Computed values

Within SOGGA, orthorhombic TaYO₄ (Cmc2₁, No. 36) is found to have a conduction-band effective mass of 1.71 m0.
Within DFT (PBEsol), tetragonal ZnY₆GeN₈ (P-42m, No. 111) is found to have a conduction-band effective mass of 0.27 m0.